When Mn6NiAs2 (P-62m) is calculated with r2SCAN (remark: doubtful: it includes the strain energy of another functional's geometry), the E_f is -0.1 eV per atom. We ran vdW-DF2 on SrClI (C2/m) and found that its E_f is -2.4 eV per atom. When LiHfRhSn (F-43m) is calculated with MACE-MPA-0 (machine-learned potential), the E_f is -0.7 eV per atom. We ran HSE06 on Ca4HgPb2 (R-3m) and found that its E_f is -0.6 eV per atom. We ran r2SCAN on Ga₃AlN₂As₂ (Pm) and found that its E_f is -0.4 eV per atom. When BiSb₇O₁₂ (P1) is calculated with rev-vdW-DF2, the E_f is -1.4 eV per atom. When CsBiSSe (R3m) is calculated with r²SCAN+SOC, the E_f is -0.8 eV per atom. When YCu₂Bi₂Te₂O₄ (I4/mmm) is calculated with rev-vdW-DF2, the E_f is -1.5 eV per atom. When Sr₃Mg₂Ag₂As₄ (P3̄m1) is calculated with BEEF-vdW, the E_f is -0.9 eV per atom. When Cd₄ZnS₄Te (Imm2) is calculated with WC, the E_f is -0.6 eV per atom. We ran PBEsol on Zn2Sn2Se3Te (P4mm) and found that its E_f is -0.3 eV per atom. We ran LDA on K₄F₃Br (Pmmm) (remark: doubtful: it includes the strain energy of another functional's geometry) and found that its E_f is -2.5 eV per atom. When KAlTe2 (Immm) is calculated with SCAN+rVV10, the E_f is -0.8 eV per atom. When ordered GeS₀.₂₅Se₀.₇₅ (P4/mmm) is calculated with r2SCAN (remark: doubtful: it includes the strain energy of another functional's geometry), the E_f is -0.1 eV per atom. When PtAgO₂ (P2/m) is calculated with SevenNet-0 (machine-learned potential), the E_f is -0.4 eV per atom. We ran PET-OMat-S (machine-learned potential) on La5Bi4Sb (Immm) and found that its E_f is -1.1 eV per atom.